AlAs:S (F-43m, N_S = 3.4×10²⁰ cm⁻³, 1.56% of As sites), neutral dopants in a periodic supercell, undoped r2SCAN lattice parameters, without SOC / TASK on r²SCAN geometries (remark: the same calculation in HSE06 missed its lab check) / calculated bandgap shift of the undoped host with the same number of added electrons and a uniform compensating background: -0.028 eV / Drude effective mass of the pure host with as many conduction electrons on a homogeneous positive background: 0.358 m₀ / bare free-carrier plasmon energy of the impurity-free host with the same number of added electrons in jellium: 1.15 eV
a-SiOₓ with x = 1.75 and one extra Ga atom, in charge state +1, mean value across supercells / DD-PBE0 on r²SCAN geometries (remark: not checked against measurements; the glass is a bond-switching model) / migration energy barrier to a distance of 10 Å, referenced to the lowest site: 0.63 eV